Computed values

At the r2SCAN+rVV10 level, the band of the antisymmetric C-H stretch of CH3 bonded to N (the lower in wavenumber of 2 such; 3 modes per cell) at the reacting site after the step N-H* + Hf(NEtMe)4 → N-Hf(NEtMe)3* + HNEtMe on dimerized Si(100)-(2×1) slab with one Si–NH2 and one Si–H bond per dimer (all Si–NH2 on the same side of the row) (1.2 nm² cell) (remark: the product may have lower forms) shows a mean length of the stretching bonds of 1.101 Å and a Cartesian force constant between the bond's two atoms (along the bond) of 27.1 eV/Å².
According to r2SCAN+rVV10, a loss peak (mostly the wag of NH2 bonded to two Si) in the infrared difference spectrum (after less before, reacting groups only, field normal to the surface, 20 cm-1 line width) of the step N-MoCl4* + NH3 → N-MoCl3(NH2)* + HCl (earlier: MoCl5 binds at N-H and loses Cl as HCl; one surface proton had also moved) on β-Si3N4(0001) surface terminated with 6.0 NH2 and 6.0 NH per nm² (1.5 nm² cell) (remark: not checked against measurements; the product may have lower forms) has an infrared intensity lost (per cell, as that of one line of the same height) of 11 km/mol.
At the HSE06 hybrid DFT level, a defect pair of a Zn dopant on an In site and a Sn dopant on an In site in bixbyite diindium trioxide (charge +1, spin 1/2, on the In site with 6 O at a mean 2.19 Å and the In site with 6 O at a mean 2.19 Å, about C1 symmetry, nucleus: Zn with 4 O at 2.01 to 2.15 Å, part of the defect, 2.63 Å from the atom with the most spin) (remark: a lower, rearranged state exists) shows a net spin on the atom (in its Voronoi cell) of 0.002 electrons, a net s spin on the atom (in its PAW sphere) of -0.005 electrons, a net p spin on the atom (in its PAW sphere) of -0.004 electrons and a net d spin on the atom (in its PAW sphere) of 0.012 electrons.
At the LAK on r2SCAN geometries level, an In atom (bonded to 5 O; to 6 O without the defect; 2.67 Å from the defect) at an O vacancy (charge +2; the missing O was bonded to 2 In and 2 Zn; nearest metals Zn at 2.3 Å, Zn at 2.4 Å, In at 2.4 Å, In at 2.7 Å and Zn at 2.9 Å) in amorphous ternary oxide containing indium and zinc in a mole ratio of 1 to 5 (remark: such values missed their lab check, which had only other elements; a learned potential made the glass) shows a quadrupole coupling C_Q of ¹¹⁵In of 268 MHz.
At the r2SCAN meta-GGA level, C on B's site next to a vacancy of B in h-BN [P63/mmc] (at the measured lattice, charge -2, C1 symmetry) shows a bond length C-N (the shortest at the defect) of 1.277 Å and a net spin moment of 0 μB.
At the r2SCAN meta-GGA level, an O atom (bonded to 2 In and 1 Ga; 3.47 Å from the defect) at interstitial H (charge -1; as H on metal; nearest metals Ga at 1.5 Å, Ga at 2.8 Å, Ga at 3.0 Å, Ga at 3.3 Å and In at 3.4 Å) in amorphous ternary oxide containing indium and gallium in a mole ratio of 1 to 2 (remark: such values missed their lab check; a learned potential made the glass; usually not the lowest form at this charge) shows a quadrupole coupling C_Q of ¹⁷O of 4.99 MHz and a field-gradient asymmetry η of 0.30.
At the r2SCAN with HSE06 band edges level, a Cr dopant on an Al site in Ga3AlP4 [#215] (an ordered alloy) (remark: less sure for a partly filled d or f shell; this method missed its lab check) shows a transition level above valence band (+1/0) of 0.61 eV, a transition level below conduction band (+1/0) of 1.67 eV, a transition level above valence band (0/-1) of 1.37 eV and a transition level below conduction band (0/-1) of 0.91 eV.
According to HSE06 hybrid DFT, Pca2₁ Hf0.5Zr0.5O2 with Al on 3.12% and P on 3.12% of the cation sites (stress-free, one quasi-random Hf15Zr15AlPO64 cell, single domain, axis 1 the long one and 3 along the polarization as counted from fluorite) (remark: not checked against measurements) has an elastic constant C11 of 274 GPa, an elastic constant C22 of 368 GPa, an elastic constant C33 of 379 GPa, an elastic constant C23 of 120 GPa, an elastic constant C13 of 79 GPa and an elastic constant C12 of 101 GPa.